Computed values

Q: What does DFT-PBEsol give for a neutral missing Pt atom (v_Pt) (5-fold site) in LuPt2Si2 [P4/nmm, tetragonal] (simulation box of 30 atoms)?
A: The density of states within about 0.4 eV of the Fermi level is 0.456 states/eV per atom.

Task: estimate the DFT (r2SCAN) result for AuK2O2Rb3Te [Pmm2, orthorhombic].
Answer: formation energy -1.18 eV per atom

Q: What does hybrid DFT (HSE06) give for neutral O in an interstitial position (O_i) in AsCdHK2 [P2_1/m, monoclinic] (simulation box of 30 atoms)?
A: The calculated widest gap near the Fermi level is 1.754 eV and the calculated gap between filled and empty levels is 1.754 eV.

Task: estimate the HSE12 result for Co2Pt2Ni5 [C2/m] (remark: doubtful: the cell isn't fully relaxed).
Answer: volume 13.0 Å³ per atom

Task: estimate the MACE-MPA-0 (machine-learned potential) result for CeGe2InLa [Cmmm, orthorhombic].
Answer: formation energy -0.70 eV per atom

Task: estimate the rVV10 result for H2Hf2I2SeTe [Pm, monoclinic].
Answer: energy of mixing from HfTeHI and HfSeHI in the R3m structure 2.701 meV/atom

Q: What does DFT (r2SCAN) give for Hf2Mg3Ni3Zr [Amm2, orthorhombic]?
A: The calculated band gap is 0.00 eV.

Q: What does DFT-PBEsol give for Cl substituting for C in Zr3AlC2 MAX phase [P63/mmc] (1 in 12)?
A: The density of states within about 0.4 eV of the Fermi level is 0.347 states/eV per atom.